Calculated properties

B3LYP-D4/C-PCM with 12 explicit outer waters run on [Cr(OH)(H2O)4]⁺(aq), square pyramidal, quintet finished: mean bond length from Cr to hydroxide = 1.998 Å, mean bond length from Cr to water = 2.173 Å, mean number of hydrogen bonds donated to the outer waters = 8, mean number of hydrogen bonds accepted from the outer waters = 3.5
B2GP-PLYP-D3(BJ)//ωB97X-D3(BJ) run on gas-phase dissociation Y(EtCp)3 → Y(EtCp)2 + EtCp (remark: not checked against measurements) finished: bond dissociation energy at 0 K = 4.26 eV
ωB97M-V/SMD//B3LYP-D4 run on transition state in the aqueous oxidation of the Ge-Ge bond of GeH2(GeH3)-GeH3 (a cluster model of germanium) by H2SO5, 3 further explicit waters, etchant at 1 mol/L, its parts already together, one-step oxidation; at this point: 2 Ge-O bonds form, Ge-Ge breaks and O-O breaks (remark: probably too high, as this functional overestimates saddles with a long O-O bond) finished: Ge-Ge Wiberg bond order (bond to the leaving group) = 0.75, intrinsic atomic orbital charge on the central Ge = 0.21 e, intrinsic atomic orbital charge on the leaving Ge = 0.37 e, Ge-O Wiberg bond order (forming bond) = 0.20
r²SCAN run on near-interface O vacancy in Al2O3/Al0.25Ga0.75N(0001), 4.8 Å into the amorphous Al2O3 from interface 1, the Ga face, (0001), of Al0.25Ga0.75N against Al2O3, total charge +1, reaction: H in the O vacancy → the vacancy + H on a nearby anion (remark: one path at one site in one model; not checked against measurements) finished: forward barrier = 2.44 eV, reverse barrier = 0.61 eV, reaction energy (final less initial state) = 1.83 eV
optB88-vdW//rev-vdW-DF2 run on Al(CH3)* dissociation into Al* and CH3* on Ru(10-15) (remark: the same calculation in rev-vdW-DF2 missed its lab check) finished: activation barrier from the adsorbed reactant = 0.20 eV
RPBE run on Σ43 (335)[1-10] symmetric tilt grain boundary in rock-salt HfN (remark: not checked against measurements) finished: work of separation = 2.19 J/m²
DD-RSH-CAM run on aluminum nitride (AlN), ruthenium substituting for aluminum finished: zero phonon line (hole capture at charge 0) = 3.23 eV, relaxation energy (hole capture at charge 0) = 0.80 eV, mean phonon energy (hole capture at charge 0) = 83 meV, lower bound on the Huang Rhys factor (hole capture at charge 0) = 9.6, classical barrier to nonradiative capture (hole capture at charge 0) = 1.84 eV, emission peak if radiative (hole capture at charge 0) = 2.43 eV
ωB97X-D3(BJ) run on gaseous PbH2⁺, doublet, in loosely held pieces, cation of: lead dihydride finished: harmonic wavenumber (mode 1 of 3 in ascending order) = 437 cm-1, harmonic wavenumber (mode 2 of 3 in ascending order) = 684 cm-1, harmonic wavenumber (mode 3 of 3 in ascending order) = 4147 cm-1
B3LYP-D4/C-PCM run on hydrolytic cleavage of the boron–nitrogen bond of the SiBN model compound B(OH)2-NHSiH3 facilitated by aqueous H3PO4, associative attack at 1 molar etchant, with 3 more water molecules included explicitly (remark: this method missed its lab check) finished: Gibbs energy rise at 25 °C (between the two points that set ωB97M-V's barrier) = 50.3 kJ/mol
rev-vdW-DF2 run on Si substitutional at the Mo site of freestanding single-layer MoSi2N4 (remark: not checked against measurements) finished: formation energy when neutral (from diamond-structure Si and bcc Mo) = 4.36 eV
rev-vdW-DF2 run on CH3CCHC(CH2)O adsorbed on the (010) surface of ScSi with mixed Sc/Si termination (lattice parameters c < a < b) finished: net Bader charge on the adsorbate = -1.67 e, work function change on adsorption (one adsorbate per 1.16 nm²) = 0.50 eV, highest harmonic wavenumber of the adsorbate = 3105 cm-1
r²SCAN run on interstitial Mg in amorphous SiO2, charge state +2, averaged over the lowest-energy site in each cell (remark: this method missed its lab check; a learned potential made the glass) finished: distance from Mg to its nearest atom = 1.99 Å